Calculated properties

When Rh2ZnSn4 [#166] is calculated with r²SCAN, the lattice parameter a is 4.334 angstrom and the length of lattice vector c is 26.85 angstrom.

We ran PBEsol on a scandium-on-platinum substitution in L10 CoPt (1 of 16 replaced) and found that its lattice parameter a is 2.662 angstrom, its length of lattice vector c is 3.672 angstrom, its average nearest-neighbor distance at the 12-coordinate dopant site is 2.673 angstrom and its change in cell volume per atom is 0.480 %.

We ran PBEsol on Na2MgSnSe4 [#82] and found that its lattice parameter a is 6.895 angstrom and its length of lattice vector c is 9.646 angstrom.

When a tin-on-bismuth substitution in BaAgBiSe3 [#11] (1 of 4 replaced) is calculated with r²SCAN, the lattice parameter a is 8.787 angstrom, the cell parameter along the b axis is 4.321 angstrom, the length of lattice vector c is 9.500 angstrom, the average nearest-neighbor distance at the 6-coordinate dopant site is 2.904 angstrom and the change in cell volume per atom is -0.806 %.